## amorphous HfO₂ surface with 6.7 F atoms per nm², reaction [C6H6N]H* + Ru(EtCp)2 → [C6H6N]Ru(EtCp)* + EtCpH (Ru(EtCp)2 = bis(ethylcyclopentadienyl)ruthenium) at a full inhibitor layer of aniline (bound by aniline → aniline*; 3.3 per nm²), less one molecule per cell,, A = 1.19 nm², P = 10 Pa
transition-state theory on rev-vdW-DF2//r2SCAN+rVV10 results
remark: not checked against measurements; an unconfirmed saddle; one patch of a glass that a learned potential made; other bonds change too; the slab has a lower form; with estimated vibrations
log10(net TOF / s⁻¹) at 150 °C, without competing reactions: -25.7
log10(net TOF / s⁻¹) at 250 °C, without competing reactions: -21.0
log10(net TOF / s⁻¹) at 350 °C, without competing reactions: -17.8

## clean TiN(100), reaction [CH3O3S]* + Mo(CO)6 → [CH3O3S]Mo(CO)5* + CO at a full inhibitor layer of methanesulfonic acid (bound by MeSO3H → CH3SO3* + ½ H2; 5.6 per nm²), less one molecule per cell,, A = 1.78 nm², P = 10 Pa
transition-state theory on optB88-vdW//r2SCAN+rVV10 results
remark: not checked against measurements; with estimated vibrations
log10(net TOF / s⁻¹) at 150 °C, without competing reactions: -7.2
log10(net TOF / s⁻¹) at 250 °C, without competing reactions: -6.2
log10(net TOF / s⁻¹) at 350 °C, without competing reactions: -5.5

## OH-terminated amorphous Al₂O₃ (7.2 OH nm⁻²), reaction [C6H5N]H* + InMe3 → [C6H5N]InMe2* + CH4 (InMe3 = trimethylindium) at a full inhibitor layer of aniline (bound by aniline + OH* → C6H6N* + H2O; 4.5 per nm²), less one molecule per cell,, A = 1.11 nm², P = 10 Pa
transition-state theory on ωB97M-V//r2SCAN+rVV10 results
remark: not checked against measurements; one patch of a glass that a learned potential made; the slab has a lower form; with estimated vibrations
log10(net TOF / s⁻¹) at 150 °C, without competing reactions: -6.8
log10(net TOF / s⁻¹) at 250 °C, without competing reactions: -5.9
log10(net TOF / s⁻¹) at 350 °C, without competing reactions: -5.2

## bare Ru(0001), reaction Ru(EtCp)2 → C14H17Ru* + H* (by C-H scission; Ru(EtCp)2 = bis(ethylcyclopentadienyl)ruthenium) at a full inhibitor layer of phenol (bound by phenol → C6H5O* + ½ H2; 2.5 per nm²), 1.57 nm² cell, gas at 10 Pa
transition-state theory on rev-vdW-DF2//r2SCAN+rVV10 results
remark: not checked against measurements; assumes that the H is carried off; the inhibitors move aside, over an unknown barrier; with estimated vibrations
log10(net TOF / s⁻¹) at 150 °C, without competing reactions: -19.5
log10(net TOF / s⁻¹) at 250 °C, without competing reactions: -16.1
log10(net TOF / s⁻¹) at 350 °C, without competing reactions: -13.7

## methyl-functionalized amorphous SiO₂ (model of SiOCH) with 2.8 Si-CH₃/nm² and 1.4 OH/nm², reaction O-H* + Ni(dmap)2 → O-Ni(dmap)* + Hdmap (Ni(dmap)2 = bis(1-dimethylamino-2-propoxo)nickel) at a full inhibitor layer of (dimethylamino)trimethylsilane (bound by SiMe3(NMe2) + H* → SiC3H9* + C2H7N; 0.7 per nm²), A = 1.45 nm², P = 10 Pa
transition-state theory on ωB97M-V//r2SCAN+rVV10 results
remark: not checked against measurements; an unconfirmed saddle; one patch of a glass that a learned potential made; the slab may have a lower form; with estimated vibrations
log10(net TOF / s⁻¹) at 150 °C, without competing reactions: -1.4
log10(net TOF / s⁻¹) at 250 °C, without competing reactions: 0.0
log10(net TOF / s⁻¹) at 350 °C, without competing reactions: 0.9

## bare W(110), reaction [C4H9S]* + MoOF4 → F* + [C4H9S]MoOF3* at a full inhibitor layer of butanethiol (bound by BuSH → C4H9S* + ½ H2; 6.1 per nm²), 1.48 nm² cell, gas at 10 Pa
transition-state theory on rev-vdW-DF2//r2SCAN+rVV10 results
remark: not checked against measurements; from a constrained structure, not a true saddle; the adsorbed precursor is ionized, so this holds only at about one per cell; the separated products may be too high; the top may be a constrained point on the way into the layer; with estimated vibrations
log10(net TOF / s⁻¹) at 250 °C, without competing reactions: -13.5
log10(net TOF / s⁻¹) at 400 °C, without competing reactions: -10.7
log10(net TOF / s⁻¹) at 550 °C, without competing reactions: -9.1

## bare Co(0001) surface, reaction [C4H9S]* + MoCl5 → Cl* + [C4H9S]MoCl4 at a full inhibitor layer of butanethiol (bound by BuSH → C4H9S* + ½ H2; 6.1 per nm²), A = 1.47 nm², P = 10 Pa
transition-state theory on rev-vdW-DF2//r2SCAN+rVV10 results
remark: not checked against measurements; a higher saddle may lie on the way; an inhibitor lifts off the surface, over an unknown barrier; from a constrained structure, not a true saddle; includes a rearrangement of the surface; the adsorbed precursor is ionized, so this holds only at about one per cell; the separated products may be too high; the top may be a constrained point on the way into the layer; with estimated vibrations
log10(net TOF / s⁻¹) at 250 °C, without competing reactions: -20.7
log10(net TOF / s⁻¹) at 400 °C, without competing reactions: -16.3
log10(net TOF / s⁻¹) at 550 °C, without competing reactions: -13.4

## Cu2O(100) with 5.6 bridging OH per nm² (a model of copper's native oxide), reaction C2H5O* + H2O → EtOH + OH* at a full inhibitor layer of ethanol (bound by EtOH + OH* → C2H5O* + H2O; 5.6 per nm²), 1.43 nm² cell, gas at 10 Pa
transition-state theory on r2SCAN+rVV10 results
remark: this method missed its lab check on layers' densities and losses
log10(net TOF / s⁻¹) at 150 °C, without competing reactions: -5.8
log10(net TOF / s⁻¹) at 250 °C, without competing reactions: -4.5
log10(net TOF / s⁻¹) at 350 °C, without competing reactions: -3.6
log10(net TOF / s⁻¹) at 450 °C, without competing reactions: -2.9

## bare Cu(111) surface, reaction Cu(dmap)2 → Cu(dmap)* + dmap* (Cu(dmap)2 = bis(1-dimethylamino-2-propoxo)copper), A = 1.48 nm², P = 10 Pa
transition-state theory on r2SCAN+rVV10 results
remark: this method missed its lab check on sticking probabilities; a higher saddle may lie on the way; a lower, reacted state exists; the product can fall back, so it assumes a further step that takes 1 s
log10(net TOF / s⁻¹) at 150 °C, without competing reactions: 4.1
log10(net TOF / s⁻¹) at 250 °C, without competing reactions: 3.6
log10(net TOF / s⁻¹) at 350 °C, without competing reactions: 3.0
log10(net TOF / s⁻¹) at 450 °C, without competing reactions: 2.5

## amorphous WO₃ with 4.1 OH/nm² (model of the native oxide on W), reaction [C4H9O3P]H* + MoO2Cl2 → [C4H9O3P]MoO2Cl* + HCl at a full inhibitor layer of butylphosphonic acid (bound by BuPO3H2 + OH* → PC4H10O3* + H2O; 1.4 per nm²), A = 1.46 nm², P = 10 Pa
transition-state theory on optB88-vdW//r2SCAN+rVV10 results
remark: not checked against measurements; one patch of a glass that a learned potential made; with estimated vibrations
log10(net TOF / s⁻¹) at 250 °C, without competing reactions: 1.3
log10(net TOF / s⁻¹) at 400 °C, without competing reactions: 0.8
log10(net TOF / s⁻¹) at 550 °C, without competing reactions: 0.5

## disordered RuO₂ layer on Ru(0001), with 3.8 OH per nm² (a model of ruthenium's native oxide), reaction Hf(NMe2)4 → C8H23HfN4* + H* (by C-H scission; Hf(NMe2)4 = tetrakis(dimethylamido)hafnium) at a full inhibitor layer of bis(dimethylamino)dimethylsilane (bound by SiMe2(NMe2)2 + H* → SiC4H12N* + C2H7N; 1.9 per nm²), A = 1.57 nm², P = 10 Pa
transition-state theory on r2SCAN+rVV10 results
remark: not checked against measurements; one patch of a glass that a learned potential made; with estimated vibrations
log10(net TOF / s⁻¹) at 150 °C, without competing reactions: -3.9
log10(net TOF / s⁻¹) at 250 °C, without competing reactions: -4.2
log10(net TOF / s⁻¹) at 350 °C, without competing reactions: -4.4

## Si(100)-(2×1), with one H on each dimer atom, carrying the product of Mo(MeCp)(CO)2(NO) → Mo(MeCp)(CO)(NO)* + CO, reaction MoH(MeCp)(CO)(NO)* + H2 → MoH2(CO)(NO)* + MeCpH, A = 1.18 nm², P = 10 Pa
transition-state theory on rev-vdW-DF2//r2SCAN+rVV10 results
remark: not checked against measurements; a lower path may exist; other bonds change too; the product can fall back, so it assumes a further step that takes 1 s
log10(net TOF / s⁻¹) at 150 °C, without competing reactions: -27.4
log10(net TOF / s⁻¹) at 250 °C, without competing reactions: -22.4
log10(net TOF / s⁻¹) at 350 °C, without competing reactions: -17.7
log10(net TOF / s⁻¹) at 450 °C, without competing reactions: -14.3